Calculated properties

Calculations on CAN-type SiO2 at 360 K and 2 bar with PBE-D3(BJ) yield an energy above the quartz form of 10.4 kJ/mol per T.
With PBE-D3(BJ), we obtain for CAN-type AlPO4 at 293 K and 3.4 bar an energy above the quartz form of 10.4 kJ/mol per T.
Calculations on AlAsO4 (framework type CAN) at T = 310 K and p = 1 bar with PBE-D3(BJ) yield an energy above the quartz form of 12.6 kJ/mol per T.
Calculations on BPO4 (ATS topology) at T = 470 K and p = 1 bar with PBE-D3(BJ) yield an energy above the quartz form of 2.84 kJ/mol per T.
Calculations on STF-type SiGeO4 at 325 K and 8 bar with PBE-D3(BJ) yield an energy above the quartz form of 17.8 kJ/mol per T.